Calculated properties

- O(2×2)/Ru(0001) surface with hcp-site O at 1/4 ML coverage, surface Ru atom (bonded to 9 Ru, and to F of the adsorbate; 1.2 Å below the adsorbate-free surface's top heavy atom) beside adsorbed atomic F, at a coverage of 0.99/nm²: r²SCAN+rVV10 shortest Ru-Ru bond distance 2.57 Å, d_max(Ru–Ru) 2.71 Å, distance from surface Ru to the bonded F atom of the adsorbate 1.92 Å